{"formula": "NbW3C3", "sg": "Pm-3m", "xc": "DFT-PBEsol", "energy of formation [eV/atom]": -0.1}
{"formula": "Mg₃Sb₂ (magnesium antimonide)", "sg": "R3̄c", "experiment": "Mg3Sb2 (hexagonal, P-3m1): formation enthalpy -300 kJ/mol (298 K)", "xc": "r2SCAN+rVV10", "energy of formation [eV/atom]": -0.4}